Calculations on AuCu2Ag (I-4m2) with EAM (force field) yield a Hill shear modulus of 29.77 GPa, an aggregate Young's modulus Y (VRH) of 83.11 GPa, a C11 of 146.2 GPa, a C12 of 130.7 GPa, a C13 of 119.8 GPa and a C33 of 164.3 GPa.
Calculations on CaO6Cl2 (C2/c) with DFT-PBEsol yield a Hill shear modulus of 15.01 GPa, an aggregate Young's modulus Y (VRH) of 38.87 GPa, a Poisson's ratio from the Hill-averaged bulk and shear moduli of 0.294, a polycrystalline longitudinal elastic wave velocity v_l of 4.348 km s⁻¹ and an isotropic aggregate V_S of 2.347 km s⁻¹.
With PET-OMat-S (machine-learned potential), we obtain for Ga2Ir2Fe2TiZr (P-4m2) a Hill shear modulus of 90.64 GPa, an aggregate Young's modulus Y (VRH) of 235.0 GPa, a C11 of 315.9 GPa, a C12 of 120.8 GPa, a C13 of 140.0 GPa and a C33 of 298.0 GPa.
Calculations on CoPt3 (I4/mmm) with EAM (force field) yield a Hill shear modulus of 79.28 GPa, an aggregate Young's modulus Y (VRH) of 217.7 GPa, a C11 of 357.4 GPa, a C12 of 250.1 GPa, a C13 of 250.3 GPa and a C33 of 355.6 GPa.